Simulation summary

## ScCu2NiB (P4/mmm)
SevenNet-0 (machine-learned potential) results
elastic constant C44: 20.88 GPa
isotropic Poisson ratio (VRH): 0.378
polycrystalline longitudinal elastic wave velocity v_l: 6.004 km s⁻¹
S-wave velocity of the polycrystalline material: 2.656 km s⁻¹
Θ_D (elastic): 381.1 K

## TlKO2 (P-3m1)
PET-MAD-S 1.6 (machine-learned potential) results
elastic constant C44: 16.37 GPa
isotropic Poisson ratio (VRH): 0.342
polycrystalline longitudinal elastic wave velocity v_l: 4.047 km s⁻¹
S-wave velocity of the polycrystalline material: 1.983 km s⁻¹
Θ_D (elastic): 263.2 K

## Zr2BTe (R-3m)
PET-OMat-S (machine-learned potential) results
elastic constant C44: 86.02 GPa
isotropic Poisson ratio (VRH): 0.242
polycrystalline longitudinal elastic wave velocity v_l: 5.515 km s⁻¹
S-wave velocity of the polycrystalline material: 3.219 km s⁻¹
Θ_D (elastic): 395.0 K

## AlMgZr8 (P4/m)
PET-OMat-S (machine-learned potential) results
elastic constant C44: 51.39 GPa
isotropic Poisson ratio (VRH): 0.306
polycrystalline longitudinal elastic wave velocity v_l: 4.623 km s⁻¹
S-wave velocity of the polycrystalline material: 2.444 km s⁻¹
Θ_D (elastic): 288.9 K

## Ag2YSr (P4/mmm)
PET-OMAD-S (machine-learned potential) results
elastic constant C44: 20.42 GPa
isotropic Poisson ratio (VRH): 0.293
polycrystalline longitudinal elastic wave velocity v_l: 3.393 km s⁻¹
S-wave velocity of the polycrystalline material: 1.836 km s⁻¹
Θ_D (elastic): 207.1 K

## AgSnSr2N (P4/mmm)
PET-OMAD-S (machine-learned potential) results
elastic constant C44: 27.66 GPa
isotropic Poisson ratio (VRH): 0.262
polycrystalline longitudinal elastic wave velocity v_l: 3.924 km s⁻¹
S-wave velocity of the polycrystalline material: 2.228 km s⁻¹
Θ_D (elastic): 255.3 K

## ScRuNiIn (F-43m)
GAM results
elastic constant C44: 88.18 GPa
isotropic Poisson ratio (VRH): 0.262
polycrystalline longitudinal elastic wave velocity v_l: 5.177 km s⁻¹
S-wave velocity of the polycrystalline material: 2.938 km s⁻¹
Θ_D (elastic): 382.2 K

## TiSrGe (P4/nmm)
SevenNet-0 (machine-learned potential) results
remark: doubtful: it relaxed to a cell whose proportions differ from the given one's by over 8%
elastic constant C44: 6.10 GPa
isotropic Poisson ratio (VRH): 0.300
polycrystalline longitudinal elastic wave velocity v_l: 2.923 km s⁻¹
S-wave velocity of the polycrystalline material: 1.562 km s⁻¹
Θ_D (elastic): 168.3 K